First-principles data

[PBEsol on r²SCAN+rVV10 geometries] Pca2_1 HfO2 (001) slab in vacuum (3 cation layers), polar axis c, with 1 × (F⁻ added on the positive face and O replaced by F on the negative face) per 26 Å² cell (remark: not checked against measurements; the bare film is only metastable): energy change from the bare film (per pair of charges put on the faces, taking up HF and giving off H2O, negative if favorable) = -3.954 eV
[PBEsol on r²SCAN+rVV10 geometries] a free-standing (001) film of 6 cation layers cut from tetragonal (P42/nmc) Hf0.5Zr0.5O2, indexed on a 3.6 × 3.6 × 5.2 Å cell, Hf and Zr in alternate planes, with 4 H2O taken up on each face per 26 Å² cell (remark: the same calculation in r2SCAN+rVV10 missed its lab check; the bare film is only metastable; it may have no barrier to the lower form; only metastable): energy change from the bare film (per H2O taken up, negative if favorable) = -0.954 eV
[r²SCAN on r²SCAN+rVV10 geometries] free-standing (112) slab of tetragonal (P42/nmc) ZrO2 with 8 cation layers, indexed on a 3.6 × 3.6 × 5.2 Å cell, with 4 H2O taken up on each face per 37 Å² cell (remark: the same calculation in r2SCAN+rVV10 missed its lab check; the bare film is only metastable; it may have no barrier to the lower form; only metastable): energy change from the bare film (per H2O taken up, negative if favorable) = -1.307 eV